crystal & symmetry & case & method & remark & result \\
\hline
TaS5 & P21/m & sheet, 1 layer & r²SCAN & - & density of states N(E) averaged over approximately E$_{F}$ ± 0.2 eV 0.259 states/eV per atom \\
HfTiIr2Ni4Ge4 & I4mm & - & GGA-PBEsol & - & atomic volume 13.7 Å³ per atom \\
CaGeLi$_{2}$ & No. 225 & (110) surface plane, 11.6-Å-thick slab & HSE12s+SOC & doubtful: it includes the strain energy of another functional's geometry & surface energy σ 0.78 J/m² \\
Cu$_{2}$Hf$_{3}$PtZn$_{3}$ & No. 157 & neutral C at an interstitial site ($\mathrm{C_{i}}$), relative to the pure elements, supercell of 27 atoms & r2SCAN-L & doubtful: it includes the strain energy of another functional's geometry & formation enthalpy 0.06 eV \\
HfMgO$_{6}$Y$_{2}$ & No. 14 & neutral O vacancy ($\mathrm{V_{O}}$) (site 3 of 3), 40-atom simulation cell & HISS & - & calculated maximum bandgap in the neighbourhood of the Fermi energy 4.160 eV; calculated HOMO-LUMO gap 2.905 eV \\
PtRh$_{2}$Y & No. 12 & - & r²SCAN & - & lattice parameter a 9.100 angstrom; lattice parameter b 5.254 angstrom; unit-cell edge length c 9.269 angstrom \\
CaCuSn & No. 62 & neutral Sn vacancy ($\mathrm{V_{Sn}}$), relative to the pure elements, supercell of 24 atoms & r²SCAN & - & formation enthalpy 2.13 eV \\
Ag9Zn2Al & P4/mmm & neutral Ag-on-Zn antisite, 24-atom cell & GGA-PBEsol & - & density of states N(E) averaged over approximately E$_{F}$ ± 0.4 eV 0.279 states/eV per atom \\
monoclinic Ba$_{2}$O$_{4}$Ti & - & Rh replacing Ti ($\mathrm{Rh_{Ti}}$), 1 out of 4 & HSE & doubtful & calculated maximum bandgap in the neighbourhood of the Fermi energy 2.093 eV \\
Al$_{6}$Ga$_{2}$N$_{7}$P & No. 156 & neutral Al vacancy ($\mathrm{V_{Al}}$) (site 5 of 6), 48-atom simulation cell & GGA-PBEsol & - & density of states N(E) averaged over approximately E$_{F}$ ± 0.4 eV 0.072 states/eV per atom \\
Hf$_{5}$In$_{3}$ & - & thin film exposing the (110) face, film thickness ~11 Å, {100}-oriented with respect to the parent cubic axes, Sn in place of the outermost In & v2-sregTM & - & density of states N(E) averaged over approximately E$_{F}$ ± 0.2 eV 0.899 states/eV per atom \\
Br$_{2}$Zr & No. 148 & (10$\bar{1}$1) surface plane, 14.5-Å-thick slab & GGA-PBEsol & - & calculated smallest valence-to-conduction band gap at the same k-point 0.326 eV \\